DFT results

Formula; Symmetry; System; Method; Remark; Result; experiment
Ba4H4AtCl3; I4mm; -; PET-MAD-S 1.6 (machine-learned potential); -; formation energy -1.70 eV per atom; -
La2AgCuSi2; P-6m2; -; r2SCAN+D4; -; density of states within about 0.2 eV of the Fermi level 0.356 states/eV per atom; -
ZrSn2S5Se; P3m1; -1.6% biaxial strain in the (0001) plane; SCAN+rVV10; -; calculated band gap 0.72 eV; -
ordered AgTe0.25S1.75; P1; +3.6% biaxial strain in the (001) plane; HSE06; -; calculated smallest direct gap 2.355 eV; -
Li2CdSn; F-43m; -; PET-MAD-S 1.6 (machine-learned potential); -; "shear modulus (Hill average) 22.66 GPa; Young's modulus (Hill average) 57.60 GPa; elastic constant C11 52.95 GPa; elastic constant C12 36.43 GPa; elastic constant C44 43.26 GPa; Poisson's ratio (Hill average) 0.271"; -
Ga5InN6; P3m1; -; r²SCAN; -; calculated smallest direct gap 1.062 eV; -
CsFeF6; R-3m; on the lattice of FrFeF6; B3LYP; -; magnetic moment 0.38 μB per atom; -
Nb2CoAl8; P4/mmm; -; PBEsol; -; bulk modulus 131 GPa; -
LaV2CoIr; Cmcm; -; PBEsol; -; lowest optical phonon at the zone centre (negative if imaginary) 101.8 cm⁻¹; -
HfZrIr2As2; P-4m2; -; r²SCAN; -; calculated band gap 0.25 eV; -
MoCo8; I4/mmm; -; PET-OMat-S (machine-learned potential); -; volume 11.2 Å³ per atom; -
TiAgIn; P63/mmc; -; HSE06; -; "elastic constant C33 191.3 GPa; elastic constant C44 34.12 GPa; Poisson's ratio (Hill average) 0.301; longitudinal speed of sound in a polycrystal 4.610 km/s; transverse speed of sound in a polycrystal 2.460 km/s; elastic Debye temperature 308.5 K"; -
SrMgRh2Ge2; P-3m1; on the lattice of CaMgRh2Ge2; HSE06; -; calculated band gap 0.00 eV; -
ordered In0.75Al0.25As; P3m1; +1.5% biaxial strain in the (0001) plane, other dimensions held; PBEsol; without LO-TO splitting; highest zone-center phonon 336 cm⁻¹; -
Mg3Zn3S2Te4; Cm; -; r²SCAN; -; formation energy -0.92 eV per atom; -
Al3B2N5; R3m; -; PBE0+SOC; -; calculated band gap 5.04 eV; -
K5H4Cl; Immm; -; HSE06; -; bulk modulus 15 GPa; -
Co2NiAl; P4/mmm; at 12 GPa; revTPSS; -; "density of states within about 0.2 eV of the Fermi level 1.017 states/eV per atom; mean Fermi velocity 2.006 10⁵ m/s; spin polarisation near the Fermi level -73.54 %; largest spin moment on one atom 1.356 μB"; -
hafnium germanate; I41/amd; -; MACE-MPA-0+D3(BJ) (machine-learned potential); -; formation energy -2.83 eV per atom; -
YPt3P; P4mm; -; WC; -; density of states within about 0.4 eV of the Fermi level 0.488 states/eV per atom; -
SrMgZn5; I-4m2; on the lattice of SrMgAu5; r²SCAN; -; "mean distance to the nearest neighbour 2.771 Å; mean distance from the Zn site to its first shell of neighbours 2.989 Å"; -
IrCuZnAl; I-4m2; -; PBEsol; -; lowest optical phonon at the zone centre (negative if imaginary) 104.0 cm⁻¹; -
KGeSb; P63mc; -; PET-OMAD-S (machine-learned potential); -; volume 31.3 Å³ per atom; -
Ta4CoSi; I422; -; PET-OMat-S (machine-learned potential); -; volume 15.9 Å³ per atom; -
CaYS2; P4/mmm; -; HSE06; -; calculated band gap 0.00 eV; -
Ba2NF; R-3m; at 2 GPa; BEEF-vdW; -; volume 23.0 Å³ per atom; -
CdIr2Sn2; P-3m1; +3% biaxial strain in the (0001) plane; HSE06; -; volume 20.0 Å³ per atom; -
KAgAu2Se2; C2/m; -; PBEsol; without LO-TO splitting; highest zone-center phonon 254 cm⁻¹; -
VAu; P4/nmm; at 8 GPa; PBEsol; without LO-TO splitting; highest zone-center phonon 236 cm⁻¹; -
Ni3Sn; P63/mmc; +1.2% uniaxial strain along [1-100]; r²SCAN; -; "lattice constant c 4.195 Å; density 9.716 g/cm³; mean distance to the nearest neighbour 2.535 Å; shortest distance from Sn to its first shell of neighbours 2.614 Å; longest distance from Sn to its first shell of neighbours 2.646 Å; mean transverse strain -0.342 %"; unstrained Ni3Sn (DO19 (r), P63/mmc): a = 5.286, c = 4.243 Å
4H-stannic sulfide; -; -3.6% uniaxial strain along [11-20]; rev-vdW-DF2; -; volume 22.7 Å³ per atom; -
AlW4; I4/m; -; r2SCAN+SOC; -; calculated band gap 0.00 eV; -